- the reaction MoO2(acac)2* + H* → MoO2(acac)* + Hacac* on Mo(110) precovered with 9.1 H per nm², 1.75 nm² cell, Hacac: acetylacetone (enol), acac: acetylacetonate: harmonic transition-state theory on RPBE//rev-vdW-DF2 (remark: the barrier may be too high, as the path starts above the reactants' lowest state; the barrier may be too low, as DFT didn't follow the whole path; a lower path may have been missed; DFT didn't follow the whole path; may be too fast, as any rise to the separated fragments isn't counted) log10 of the forward rate constant in s⁻¹ at 200 °C, per site at unit coverages -13.6, log10 of the forward rate constant in s⁻¹ at 300 °C, per site at unit coverages -9.1, log10 of the forward rate constant in s⁻¹ at 400 °C, per site at unit coverages -5.9
- the reaction CNH2* → NH2* + C* on Al/Rh-terminated RhAl(110): harmonic transition-state theory on rev-vdW-DF2 (remark: this method missed its lab check on barriers) log₁₀ of the forward rate constant k_f (s⁻¹) at 200 °C -3.9, log₁₀ of the forward rate constant k_f (s⁻¹) at 300 °C -0.9, log₁₀ of the forward rate constant k_f (s⁻¹) at 400 °C 1.2, 300 °C reverse rate constant per site at unit coverages, log10(k/s⁻¹) 7.1
- formation of 2 OH* from H2O* and O* on the Ru(10-15) facet: harmonic transition-state theory on RPBE//rev-vdW-DF2 (remark: the barrier may be too low, as DFT didn't follow the whole path) log10 of the forward rate constant in s⁻¹ at 200 °C, per site at unit coverages 5.1, log10 of the forward rate constant in s⁻¹ at 300 °C, per site at unit coverages 6.2, log10 of the forward rate constant in s⁻¹ at 400 °C, per site at unit coverages 7.0, 300 °C reverse rate constant per site at unit coverages, log10(k/s⁻¹) 3.0
- surface reaction Al(N(CH3)2)[MeC(NMe)2]* → Al(N(CH3)2)* + MeC(NMe)2* on CoAl(110) terminated by Al and Co, Me-amd: N,N'-dimethylacetamidinate: harmonic transition-state theory on r2SCAN+rVV10//rev-vdW-DF2 (remark: the same calculation in rev-vdW-DF2 missed its lab check on barriers; the slab's lower magnetic state isn't used) log₁₀ of the forward rate constant k_f (s⁻¹) at 200 °C 6.9, log₁₀ of the forward rate constant k_f (s⁻¹) at 300 °C 7.7, log₁₀ of the forward rate constant k_f (s⁻¹) at 400 °C 8.3, 300 °C reverse rate constant per site at unit coverages, log10(k/s⁻¹) 8.0
- decomposition of adsorbed IrO(hfac) to adsorbed IrO and adsorbed hfac on Ir(111), hfac: hexafluoroacetylacetonate: harmonic transition-state theory on optB88-vdW//rev-vdW-DF2 (remark: the same calculation in rev-vdW-DF2 missed its lab check on barriers) log₁₀ of the forward rate constant k_f (s⁻¹) at 200 °C 9.4, log₁₀ of the forward rate constant k_f (s⁻¹) at 300 °C 10.3, log₁₀ of the forward rate constant k_f (s⁻¹) at 400 °C 10.9, 300 °C reverse rate constant per site at unit coverages, log10(k/s⁻¹) 4.9
- bond-breaking step that turns adsorbed CH3CH(CH3)NC(CH3)NC(CH2)CH3 into adsorbed CH3CH(CH3)NC(CH3)NC(CH)CH3 plus hydrogen adatom on Co/Si-terminated CoSi(100): harmonic transition-state theory on optB88-vdW//rev-vdW-DF2 (remark: the same calculation in rev-vdW-DF2 missed its lab check on barriers) log₁₀ of the forward rate constant k_f (s⁻¹) at 200 °C 1.2, log₁₀ of the forward rate constant k_f (s⁻¹) at 300 °C 3.4, log₁₀ of the forward rate constant k_f (s⁻¹) at 400 °C 4.9, 300 °C reverse rate constant per site at unit coverages, log10(k/s⁻¹) 13.0
- the reaction MoO2Cl2* → MoOCl2* + O* on Si-terminated Mo5Si3(110): harmonic transition-state theory on RPBE//rev-vdW-DF2 (remark: the saddle has no imaginary mode on a rigid slab; the barrier may be too low, as DFT didn't follow the whole path; it probably has a faster way to split) log₁₀ of the forward rate constant k_f (s⁻¹) at 200 °C 12.9, log₁₀ of the forward rate constant k_f (s⁻¹) at 300 °C 12.9, log₁₀ of the forward rate constant k_f (s⁻¹) at 400 °C 12.9, 300 °C reverse rate constant per site at unit coverages, log10(k/s⁻¹) 4.1, log10 of the reactive sticking coefficient at 300 °C -0.7
- surface decomposition of CH3NH* to CH2NH* + H* on the Al termination of Al3Ta(110): harmonic transition-state theory on r2SCAN+rVV10//rev-vdW-DF2 (remark: the same calculation in rev-vdW-DF2 missed its lab check on barriers) log₁₀ of the forward rate constant k_f (s⁻¹) at 200 °C -6.4, log₁₀ of the forward rate constant k_f (s⁻¹) at 300 °C -3.1, log₁₀ of the forward rate constant k_f (s⁻¹) at 400 °C -0.8, 300 °C reverse rate constant per site at unit coverages, log10(k/s⁻¹) 7.8
- the reaction PFO* → PO* + F* on Rh(111): harmonic transition-state theory on optB88-vdW//rev-vdW-DF2 (remark: the same calculation in rev-vdW-DF2 missed its lab check on barriers) log₁₀ of the forward rate constant k_f (s⁻¹) at 200 °C 4.6, log₁₀ of the forward rate constant k_f (s⁻¹) at 300 °C 6.2, log₁₀ of the forward rate constant k_f (s⁻¹) at 400 °C 7.3, 300 °C reverse rate constant per site at unit coverages, log10(k/s⁻¹) 8.5
- dissociation of HCHO* into CH2* and O* on the Si-terminated CoSi2(111) surface precovered with 16.1 Si atoms/nm², lateral cell area: 1.12 nm²: harmonic transition-state theory on r2SCAN+rVV10//rev-vdW-DF2 (remark: the same calculation in rev-vdW-DF2 missed its lab check on clean surfaces' barriers) log₁₀ of the forward rate constant k_f (s⁻¹) at 200 °C 0.8, log₁₀ of the forward rate constant k_f (s⁻¹) at 300 °C 3.1, log₁₀ of the forward rate constant k_f (s⁻¹) at 400 °C 4.7, 300 °C reverse rate constant per site at unit coverages, log10(k/s⁻¹) 5.0, log10 of the reactive sticking coefficient at 300 °C -0.1
- transfer of one H atom from adsorbed cyclo[C(CHCH)CHCHCHCH] to the surface, giving cyclo[C(CHC)CHCHCHCH]*, on the aluminum-terminated (100) facet of RuAl: harmonic transition-state theory on RPBE//rev-vdW-DF2 log₁₀ of the forward rate constant k_f (s⁻¹) at 200 °C 1.1, log₁₀ of the forward rate constant k_f (s⁻¹) at 300 °C 3.1, log₁₀ of the forward rate constant k_f (s⁻¹) at 400 °C 4.5, 300 °C reverse rate constant per site at unit coverages, log10(k/s⁻¹) 10.0
- reaction Cu(acac)* + O* → Cu* + CH3C(O)2CHC(CH3)O* on Cu(111), acac: acetylacetonate: harmonic transition-state theory on RPBE//rev-vdW-DF2 (remark: the saddle is only one stage's, and another may be higher; DFT didn't follow the whole path) log10 of the forward rate constant in s⁻¹ at 200 °C, per site at unit coverages -8.9, log10 of the forward rate constant in s⁻¹ at 300 °C, per site at unit coverages -5.5, log10 of the forward rate constant in s⁻¹ at 400 °C, per site at unit coverages -3.0, 300 °C reverse rate constant per site at unit coverages, log10(k/s⁻¹) 9.9